DFT results

orthorhombic PdPtB [Pmn21, #31] / DFT (LDA) / average DOS within approximately ±0.4 eV of the Fermi level 0.272 states/eV per atom
trigonal Mo2CrRuN4 [P-3m1, #164], ordered P-3m1 structure with 18% unlike-atom pairs / rMS-RPBEl / average DOS within approximately ±0.4 eV of the Fermi level 0.666 states/eV per atom
tetragonal Sc7BiO4Te8 [I4mm, #107] / HLE17 / average DOS within approximately ±0.4 eV of the Fermi level 0.196 states/eV per atom
rhombohedral Ta8Co3NiAl12 [R-3m, #166], under an applied pressure of 2.5 GPa / TASK / average DOS within approximately ±0.4 eV of the Fermi level 0.658 states/eV per atom
monoclinic Ti2Nb4Mo8AlAg [C2/m, #12] / vdW-DF / average DOS within approximately ±0.4 eV of the Fermi level 0.998 states/eV per atom
rhombohedral Hf3Co8Au [R3m, #160] / DFT-r2SCAN / average DOS within approximately ±0.4 eV of the Fermi level 0.876 states/eV per atom / spin polarisation near the Fermi level -49.51 % / largest local spin magnetic moment μ_spin 1.630 Bohr magnetons
trigonal PdNi6Si4 [P3m1, #156] / DFT-PBEsol / average DOS within approximately ±0.4 eV of the Fermi level 0.498 states/eV per atom
monoclinic Ir2Ga5 [C2/c, #15], under uniaxial strain of -2% in the [010] direction / DFT-HSE06 / average DOS within approximately ±0.4 eV of the Fermi level 0.134 states/eV per atom / total energy per atom referenced to zero strain 4.077 meV/atom / uniaxial stress (+ tensile, − compressive) -4.051 GPa
cubic Hf3NbRh12 [Im-3m, #229] / DFT-PBEsol / average DOS within approximately ±0.4 eV of the Fermi level 0.825 states/eV per atom
monoclinic Ti3TaMn4 [C2/m, #12] / DFT-r2SCAN / average DOS within approximately ±0.4 eV of the Fermi level 1.092 states/eV per atom / energy relative to the Pmmm ordering -2.497 meV/atom
SbTl3 [Pm-3m] / PBEsol+U / average DOS within approximately ±0.4 eV of the Fermi level 0.469 states/eV per atom
AuCu3-type uranium trialuminide / PBEsol+SOC / average DOS within approximately ±0.4 eV of the Fermi level 1.436 states/eV per atom / largest local spin magnetic moment μ_spin 1.667 Bohr magnetons / highest atom-resolved orbital moment mL in absolute value 1.742 Bohr magnetons